First-principles data

## LiAl₂NbN₄ (101) (P2₁)
r²SCAN results
surface energy: 1.75 J/m2

## NaNiF₅ (100) (P2₁2₁2₁), no spin
r²SCAN results
surface energy: 0.15 J/m2

## Li₂Mg₁₂ScAlO₁₆ (101̄4) (R3̄m)
r2SCAN+rVV10 results
surface energy: 1.23 J/m2

## CdZnO₂ (320) (Pna2₁)
r²SCAN results
surface energy: 1.03 J/m2

## LiBaYCd₃Sb₄ (103) (P2₁/m)
r²SCAN results
surface energy: 0.48 J/m2

## Hf₄SbN₄Br₂ (0001) (R3̄m)
r2SCAN+rVV10 results
surface energy: 0.14 J/m2

## CSe₂ (100) (Cmce)
r2SCAN+rVV10 results
surface energy: 0.11 J/m2

## Nb₃Cu (001) (P4/nmm)
r²SCAN results
surface energy: 2.11 J/m2

## Li₃SnGe₂ (111) (Cmcm)
r2SCAN+rVV10 results
remark: perhaps lowered by a distortion
surface energy: 0.57 J/m2

## KAcS2 (P63/mmc), (20-21) surface
r2SCAN+rVV10 results
surface energy: 0.66 J/m2

## Y₂InZrN₂ (101̄0) (P6₃/mmc)
PBEsol results
surface energy: 1.30 J/m2

## CaPd₃O₄ (111) (Pm3̄n)
r²SCAN results
surface energy: 1.58 J/m2

## BiZr₂O₂ (105) (I4/mmm)
r²SCAN results
surface energy: 0.94 J/m2

## Ag2PdO3 (R3c), (11-23) surface
r²SCAN results
remark: may be polar
surface energy: 0.89 J/m2

## (BF₃)(PF₃) (P2₁3), (210) surface plane, another cut
r2SCAN+rVV10 results
surface energy: 0.07 J/m2

## WTc₃ (202̄1) (P6₃/mmc)
r²SCAN results
surface energy: 2.78 J/m2